Computed values

Neutral antisite cadmium on the indium sublattice in CuCd2InSe4 (space group Cm, No. 8) (32-site supercell, all Δμ = 0 relative to the elemental phases) was studied in PET-MAD-S 1.6 (machine-learned potential), where its defect formation enthalpy ΔH_f equals 0.27 eV.